At the N12-SX level, cubic AgLaMgNa (F-43m, #216) (lattice fixed to that of CaMgLaAg) shows a theoretical E$_{gap}$ of 0.00 eV.
At the GGA-PBEsol level, WC-type TeZr (+0.75% [11-20] uniaxial strain) shows a density of states N(E) averaged over approximately E$_F$ ± 0.2 eV of 0.150 states/eV per atom, an elastic strain energy of 0.414 meV/atom and a uniaxial stress (tension positive) of 0.714 GPa.
According to GGA-PBEsol, rhombohedral As$_2$B$_4$P$_3$Sb (R3m, #160) (under 6 GPa pressure) has a theoretical E$_{gap}$ of 0.00 eV.
At the MS0 level, baddeleyite-type NNbO (remark: doubtful: it includes the strain energy of another functional's geometry) shows a ΔE$_f$ of -1.89 eV atom⁻¹.
At the PET-MAD-S 1.6 (machine-learned potential) level, orthorhombic BaPb$_3$S$_4$ (Cmmm, #65) shows a lowest optical phonon frequency at Γ (imaginary shown as negative) of -76.09 cm^-1.
At the PET-OMAD-S (machine-learned potential) level, rhombohedral AgBiSTe (R3m, #160) shows a lowest optical phonon frequency at Γ (imaginary shown as negative) of 80.75 cm^-1.
According to PBEsol+DMFT, rhombohedral AlCV$_2$ (R-3m, #166) has a max. long-lived d moment (PM state) of 0.229 Bohr magnetons, a max. d-shell μ$_{inst}$ of 1.803 Bohr magnetons and a m*/m$_{band}$ of 1.250.
According to r²SCAN, tetragonal AcAgOTe (P4/nmm, #129) has a lowest optical phonon frequency at Γ (imaginary shown as negative) of 45.15 cm^-1.